{"formula": "HfI6Tl2", "sg": "R-3, no. 148", "xc": "HSE06", "calculated minimum direct energy gap [eV]": 2.97, "calculated energy gap including spin-orbit interaction [eV]": 2.68, "calculated direct gap Eg,dir with spin-orbit coupling included [eV]": 2.77}
{"formula": "KVO2(SO4)·3H2O", "sg": "P2_1, no. 4", "xc": "HSE06", "calculated minimum direct energy gap [eV]": 4.70, "calculated energy gap including spin-orbit interaction [eV]": 4.68}
{"formula": "C13H10CuN2O4", "sg": "P21", "xc": "HSE06", "calculated minimum direct energy gap [eV]": 3.97}
{"formula": "TbPO4", "sg": "P21/c", "xc": "HSE06", "remark": "4f levels left out", "calculated minimum direct energy gap [eV]": 7.80}
{"formula": "CaI6Mg2", "sg": "C2/m, no. 12", "xc": "HSE06", "calculated minimum direct energy gap [eV]": 4.47, "calculated energy gap including spin-orbit interaction [eV]": 4.12, "calculated direct gap Eg,dir with spin-orbit coupling included [eV]": 4.12}
{"formula": "AcBiRb2Se4", "sg": "P2/m, no. 10", "xc": "r2SCAN+rVV10", "calculated minimum direct energy gap [eV]": 2.19, "calculated energy gap including spin-orbit interaction [eV]": 1.60}
{"formula": "In5S4", "sg": "Pa-3, no. 205", "xc": "HSE06", "calculated minimum direct energy gap [eV]": 0.66, "calculated energy gap including spin-orbit interaction [eV]": 0.58}
{"formula": "Mo5O17Tl4", "sg": "P-1, no. 2", "xc": "HSE06", "calculated minimum direct energy gap [eV]": 3.31, "calculated energy gap including spin-orbit interaction [eV]": 3.24, "calculated direct gap Eg,dir with spin-orbit coupling included [eV]": 3.30}
{"formula": "As2Ca5Sb2", "sg": "Cmce, no. 64", "xc": "HSE06", "calculated minimum direct energy gap [eV]": 1.09, "calculated energy gap including spin-orbit interaction [eV]": 0.74, "calculated direct gap Eg,dir with spin-orbit coupling included [eV]": 1.07}
{"formula": "LiNaSe4Tb2", "sg": "Imma, no. 74", "xc": "HSE06", "remark": "4f levels left out", "calculated minimum direct energy gap [eV]": 2.40}
{"formula": "Ba5O21Y8Zn4", "sg": "I4/m, no. 87", "xc": "HSE06", "calculated minimum direct energy gap [eV]": 4.96, "calculated energy gap including spin-orbit interaction [eV]": 4.90}
{"formula": "Pr2O3", "sg": "Ia-3", "xc": "HSE06", "remark": "4f levels left out", "calculated minimum direct energy gap [eV]": 5.08}